(107)-oriented Th3Al2C2 surface [I4/mmm] / r²SCAN / work function 3.44 eV
Sc4SiN3 [P63/mmc], (10-12) surface / r²SCAN / work function 3.11 eV
(010)-oriented V7W2Mo2 surface [C2/m] / r²SCAN / work function 4.71 eV
(11-20)-oriented rhombohedral PrNiO3 surface / r²SCAN / work function 5.86 eV
(111)-oriented L21 Co2NbAl surface / r2SCAN+rVV10 / work function 4.61 eV
(110)-oriented Ti5TaOs4 surface [P4/mmm] / r²SCAN / work function 4.61 eV
Ni5GaAs [P4/mmm], (001) surface, no spin / r²SCAN / work function 5.22 eV
(130)-oriented Y3C2 surface [C2/m] / r²SCAN / work function 2.60 eV
ThNi5P2 [Immm], (103) surface, no spin / PBEsol / work function 4.29 eV
(210)-oriented Mo6ZnSi surface [Pm-3] / r²SCAN / work function 4.39 eV
(110)-oriented MgPdTe surface [F-43m] / r²SCAN / work function 3.93 eV
(111)-oriented CeFe2H6 surface [Cmmm] / r²SCAN / work function 3.70 eV
(211)-oriented TcCuAl2 surface [P4/mmm] / r²SCAN / work function 4.47 eV
(110)-oriented Sc2Ni2Sn surface [Cmmm], no spin / r²SCAN / work function 3.38 eV
Zr3Tc2Zn [P-3m1], (11-20) surface / r²SCAN / work function 4.12 eV
(001)-oriented Zr2TiC2 surface [C2/m] / r²SCAN / work function 2.86 eV
(10-13)-oriented Re2C surface [P6_3/mmc] / r²SCAN / work function 4.98 eV
(130)-oriented FeCoB surface [Fmmm] / r²SCAN / work function 4.81 eV
(103)-oriented Mn4Al11 surface [P-1] / r²SCAN / work function 4.16 eV
NdFeRu [Imma], (001) surface / r²SCAN / work function 3.10 eV
MnP-type NiSi [Pnma], (011) surface, no spin / r²SCAN / work function 4.79 eV [measured: NiSi (Pnma): work function = 4.84 eV (approximate value)]
(101)-oriented K2Ga3 surface [I4/mmm] / r²SCAN / work function 1.84 eV
SnSiTe3 [P-31m], (0001) surface / r2SCAN+rVV10 / work function 4.91 eV
(120)-oriented TiV5 surface [P-1] / PBEsol / work function 4.59 eV
(211)-oriented Mo3Ir surface [Pm-3n] / r²SCAN / work function 4.53 eV
(10-12)-oriented V2CP MAX phase surface / r²SCAN / work function 3.63 eV
(131)-oriented Ca2Pd4Ge3 surface [Cmce] / r²SCAN / work function 3.94 eV
(10-13)-oriented Ti3NbAl2 surface [P-3m1] / r²SCAN / work function 4.04 eV
Rh7In [Fm-3m], (110) surface / r²SCAN / work function 4.57 eV
(101)-oriented Y6Ni2Rh surface [Immm], no spin / r²SCAN / work function 3.32 eV
(211)-oriented TiBe surface [Pm-3m] / PBEsol / work function 3.81 eV
(100)-oriented LiSc4O5 surface [I4/m] / r²SCAN / work function 3.31 eV